{"compound": "3C-GaP", "system": "substitutional Si impurity at the Ga site (Si_Ga), charge +1, atom: P with 1 Si at 2.28 Å and 3 Ga at 2.40 Å, 2.3 Å from the defect", "method": "PBEsol ΔSCF on r²SCAN geometries", "remark": "such values missed their lab check, which had only other elements", "ΔEB(P 2p) relative to the perfect crystal [eV]": 0.65}
{"compound": "zinc blende InP", "space_group": "F-43m", "system": "substitutional O impurity at the P site adjacent to the H interstitial (O_P–H_i), charge +2, atom: P with 4 In at 2.51 to 2.61 Å, 2.9 Å from the defect", "method": "r²SCAN ΔSCF", "remark": "such values missed their lab check, which had only other elements; one k-point can split like atoms by about 0.3 eV", "ΔEB(P 2p) relative to the perfect crystal [eV]": 0.62, "P 2p initial-state CLS vs. defect-free bulk [eV]": 0.64, "screening contribution to the P 2p binding-energy shift with respect to the pristine crystal [eV]": -0.02}
{"compound": "4H-SiC", "system": "antisite C on the Si sublattice adjacent to a substitutional P impurity at the Si site (C_Si–P_Si), 4H polytype, charge +1, on the Si site with 4 C at 1.88 to 1.89 Å, atom: P with 4 C at 1.81 to 1.87 Å, part of the defect", "method": "r²SCAN ΔSCF", "remark": "such values missed their lab check, which had only other elements", "P 2p XPS chemical shift vs. P on the Si site (q = +1) [eV]": -0.04, "initial-state term of ΔEB(P 2p) (reference: P on the Si site, defect charge +1) [eV]": 0.00, "final-state relaxation contribution to the P 2p BE shift (reference: P on the Si sublattice at charge +1) [eV]": -0.04}
{"compound": "hexagonal GaN", "system": "substitutional P impurity at the N site adjacent to a substitutional P impurity at the N site (P_N–P_N), charge 0, atom: P with 4 Ga at 2.19 to 2.21 Å, part of the defect", "method": "r²SCAN ΔSCF", "remark": "such values missed their lab check, which had only other elements", "P 2p XPS chemical shift vs. P on the Ga site (q = +2) [eV]": -6.15, "initial-state term of ΔEB(P 2p) (reference: P on the Ga site, defect charge +2) [eV]": -5.67, "final-state relaxation contribution to the P 2p BE shift (reference: P on the Ga sublattice at charge +2) [eV]": -0.48}
{"compound": "beta-Si3N4", "space_group": "P63/m", "system": "substitutional P impurity at the N site (P_N), charge +2, on the N site with 3 Si at 1.73 Å, atom: P with 1 N at 1.85 Å and 3 Si at 2.19 Å, part of the defect", "method": "r²SCAN ΔSCF", "remark": "such values missed their lab check, which had only other elements", "P 2p XPS chemical shift vs. P on the Si site (q = +1) [eV]": -3.02, "initial-state term of ΔEB(P 2p) (reference: P on the Si site, defect charge +1) [eV]": -2.54, "final-state relaxation contribution to the P 2p BE shift (reference: P on the Si sublattice at charge +1) [eV]": -0.48}
{"compound": "α-quartz SiO2", "space_group": "P3221", "system": "P on O's site, charge -1, atom: P with 2 Si at 2.09 to 2.10 Å, part of the defect", "method": "PBEsol ΔSCF on r²SCAN geometries", "remark": "such values missed their lab check, which had only other elements", "P 2p XPS chemical shift vs. P on the Si site (q = +1) [eV]": -10.04}
{"compound": "zinc-blende SiGe", "space_group": "F-43m", "system": "B on Ge's site next to P on Ge's site, an ordered alloy, charge 0, atom: P with 4 Si at 2.34 to 2.42 Å, part of the defect", "method": "HSE06 ΔSCF on r²SCAN geometries", "remark": "such values missed their lab check, which had only other elements; one k-point can split like atoms by about 0.3 eV", "P 2p XPS chemical shift vs. P on the Ge site (q = +1) [eV]": -0.34}